Calculated properties

CoNi<sub>12</sub>Ag<sub>3</sub> (#123) was studied in MS-B86bl, where its magnetic moment equals 0.59 μB per atom.